Computed values

HSE06 on r²SCAN geometries predicts that a Zn atom (bonded to 4 O; 3.04 Å from the defect) at an O vacancy holding one H (charge -1; as H on metal; the missing O was bonded to 2 In and 2 Zn; nearest metals Zn at 2.1 Å, In at 2.2 Å, In at 2.3 Å, Zn at 2.8 Å and Zn at 3.0 Å) in a-In-Zn-O (cation ratio In:Zn = 1:3) (remark: such values missed their lab check; a learned potential made the glass; it may ionize in a larger cell; metals trap two of the electrons, and in HSE06 such forms are almost never as stable as charge +1) has a ⁶⁷Zn NMR quadrupolar coupling parameter C_Q of 22.5 MHz.

r²SCAN gives a Zn atom (bonded to 5 O; to 4 O without the defect; 2.41 Å from the defect) at an O vacancy holding two H (charge +2; as one H on metal and a hydroxyl; the missing O was bonded to 4 Zn; nearest metals Zn at 1.8 Å, Zn at 1.9 Å, Zn at 2.1 Å, Zn at 2.4 Å and Zn at 3.4 Å) in amorphous Ga-Zn oxide (Ga:Zn = 1:2) (remark: such values missed their lab check; a learned potential made the glass) a ⁶⁷Zn NMR quadrupolar coupling parameter C_Q of -15.2 MHz and a quadrupole asymmetry parameter η of 0.42.

LAK on r²SCAN geometries predicts that a Zn atom (bonded to 4 O at 1.87 to 2.08 Å) in a-Ga-Zn-O (cation ratio Ga:Zn = 1:1) (quenched sample no. 3, free of defects) (remark: such values missed their lab check; a learned potential made the glass) has a ⁶⁷Zn NMR quadrupolar coupling parameter C_Q of -22.6 MHz.

LAK on r²SCAN geometries gives a Zn atom (bonded to 4 O at 1.92 to 2.00 Å) (the highest in coupling of 3 such) in a-In-Zn-O (cation ratio In:Zn = 1:5) (quenched sample no. 6, free of defects) (remark: such values missed their lab check; a learned potential made the glass) a ⁶⁷Zn NMR quadrupolar coupling parameter C_Q of -7.9 MHz.

LAK on r²SCAN geometries gives a Zn atom (bonded to 5 O; 3.91 Å from the defect) at an O vacancy (charge 0; the missing O was bonded to 1 In and 3 Zn; nearest metals Zn at 1.9 Å, In at 2.2 Å, Zn at 2.3 Å, Zn at 2.3 Å and In at 3.3 Å) in a-In-Zn-O (cation ratio In:Zn = 2:1) (remark: such values missed their lab check; a learned potential made the glass; includes a lasting rearrangement of the glass) a ⁶⁷Zn NMR quadrupolar coupling parameter C_Q of -22.8 MHz.

HSE06 on r²SCAN geometries gives a Zn atom (bonded to 5 O; 2.81 Å from the defect) at interstitial H (charge +1; as a hydroxyl; nearest metals Zn at 2.4 Å, Zn at 2.6 Å, Zn at 2.8 Å, Ga at 2.9 Å and In at 3.0 Å) in non-crystalline In–Ga–Zn oxide with [In]:[Ga]:[Zn] = 1:1:2 (remark: such values missed their lab check; a learned potential made the glass; includes a lasting rearrangement of the glass) a ⁶⁷Zn NMR quadrupolar coupling parameter C_Q of 27.7 MHz.

HSE06 on r²SCAN geometries gives a Zn atom (bonded to 4 O; 3.60 Å from the defect) at an O vacancy (charge +2; the missing O was bonded to 1 In and 3 Zn; nearest metals Zn at 1.9 Å, Zn at 2.3 Å, In at 2.3 Å, Zn at 2.6 Å and Zn at 2.9 Å) in a-In-Zn-O (cation ratio In:Zn = 1:2) (remark: such values missed their lab check; a learned potential made the glass; the sign means little, as η is near 1) a ⁶⁷Zn NMR quadrupolar coupling parameter C_Q of 22.5 MHz.

LAK on r²SCAN geometries predicts that a Zn atom (bonded to 4 O; 3.66 Å from the defect) at an O vacancy (charge 0; the missing O was bonded to 1 Ga and 3 Zn; nearest metals Ga at 1.5 Å, Zn at 1.6 Å, Zn at 2.7 Å, Zn at 2.8 Å and Zn at 3.1 Å) in a-Ga-Zn-O (cation ratio Ga:Zn = 1:5) (remark: such values missed their lab check; a learned potential made the glass) has a ⁶⁷Zn NMR quadrupolar coupling parameter C_Q of 17.7 MHz.

r²SCAN with semicore states predicts that a Zn atom (bonded to 5 O at 1.97 to 2.14 Å) in non-crystalline In–Ga–Zn oxide with [In]:[Ga]:[Zn] = 1:3:6 (quenched sample no. 5, free of defects) (remark: such values missed their lab check; a learned potential made the glass) has a ⁶⁷Zn NMR quadrupolar coupling parameter C_Q of 6.6 MHz.

r²SCAN gives a Zn atom (bonded to 4 O; 2.32 Å from the defect) at interstitial H (charge -1; as H on metal; nearest metals Ga at 1.6 Å, Zn at 2.3 Å, Zn at 2.4 Å, Ga at 2.7 Å and Zn at 3.1 Å) in non-crystalline In–Ga–Zn oxide with [In]:[Ga]:[Zn] = 1:3:2 (remark: such values missed their lab check; a learned potential made the glass; usually not the lowest form at this charge) a ⁶⁷Zn NMR quadrupolar coupling parameter C_Q of 31.9 MHz and a quadrupole asymmetry parameter η of 0.74.

r²SCAN gives a Zn atom (bonded to 4 O; 3.81 Å from the defect) at interstitial H (charge -1; as a hydroxyl; nearest metals Zn at 2.3 Å, Zn at 2.6 Å, In at 2.7 Å, In at 2.9 Å and In at 2.9 Å) in amorphous In-Ga-Zn oxide (In:Ga:Zn = 5:1:6) (remark: such values missed their lab check; a learned potential made the glass; it may ionize in a larger cell; metals trap two of the electrons, and in HSE06 such forms are almost never as stable as charge +1; includes a lasting rearrangement of the glass) a ⁶⁷Zn NMR quadrupolar coupling parameter C_Q of 16.6 MHz and a quadrupole asymmetry parameter η of 0.69.

HSE06 on r²SCAN geometries gives a Zn atom (neighbours O at 1.92 and 1.94 Å; H at 1.53 Å; nearest metal Zn at 2.87 Å; 1.53 Å from the defect) at an O vacancy with one H 3.0 Å away (charge -1; as H on metal; the missing O was bonded to 2 In and 1 Zn; the metals nearest to the vacant site are In at 1.4 Å, In at 2.4 Å, Zn at 2.6 Å, Ga at 3.1 Å and In at 3.7 Å) in low-density amorphous structure of InGaZnO4 at 4.75 grams per cubic centimetre (remark: such values missed their lab check; a learned potential made the glass; metals trap two of the electrons, and in HSE06 such forms are almost never as stable as charge +1) a ⁶⁷Zn NMR quadrupolar coupling parameter C_Q of 52.3 MHz and a quadrupole asymmetry parameter η of 0.66.

LAK on r²SCAN geometries predicts that a Zn atom (bonded to 4 O; 3.99 Å from the defect) at an O vacancy holding one H (charge -1; as H on metal; the missing O was bonded to 1 In and 2 Zn; nearest metals Zn at 1.2 Å, In at 1.8 Å, Zn at 2.0 Å, Zn at 3.2 Å and Zn at 3.3 Å) in non-crystalline In–Ga–Zn oxide with [In]:[Ga]:[Zn] = 2:1:3 (remark: such values missed their lab check; a learned potential made the glass; it may ionize in a larger cell; metals trap two of the electrons, and in HSE06 such forms are almost never as stable as charge +1) has a ⁶⁷Zn NMR quadrupolar coupling parameter C_Q of 31.5 MHz.

r²SCAN predicts that a Zn atom (bonded to 4 O; to 5 O without the defect; 2.60 Å from the defect) at interstitial H (charge +1; as a hydroxyl; nearest metals In at 2.5 Å, In at 2.6 Å, Zn at 2.6 Å, In at 2.7 Å and Zn at 2.7 Å) in amorphous In-Ga-Zn oxide (In:Ga:Zn = 5:1:3) (remark: such values missed their lab check; a learned potential made the glass) has a ⁶⁷Zn NMR quadrupolar coupling parameter C_Q of 12.4 MHz and a quadrupole asymmetry parameter η of 0.61.

HSE06 on r²SCAN geometries gives a Zn atom (with a share of the trapped electrons; neighbours O at 1.99, 2.03 and 2.10 Å; nearest metal Ga at 2.46 Å; 1.85 Å from the defect) at an O vacancy with one H 2.2 Å away (charge -1; as H on metal; the missing O was bonded to 2 Ga and 1 Zn; the metals nearest to the vacant site are Ga at 1.2 Å, Zn at 1.9 Å, Ga at 2.4 Å, Ga at 2.7 Å and Zn at 3.1 Å) in amorphous Ga-Zn oxide (Ga:Zn = 2:1) (remark: such values missed their lab check; a learned potential made the glass; metals trap two of the electrons) a ⁶⁷Zn NMR quadrupolar coupling parameter C_Q of 20.0 MHz and a quadrupole asymmetry parameter η of 0.22.

HSE06 on r²SCAN geometries gives a Zn atom (bonded to 5 O; 2.58 Å from the defect) at interstitial H (charge -1; as a hydroxyl; nearest metals Ga at 2.5 Å, Ga at 2.5 Å, Ga at 2.5 Å, Zn at 2.6 Å and Ga at 3.2 Å) in a-Ga-Zn-O (cation ratio Ga:Zn = 5:1) (remark: such values missed their lab check; a learned potential made the glass; metals trap two of the electrons) a ⁶⁷Zn NMR quadrupolar coupling parameter C_Q of -18.6 MHz.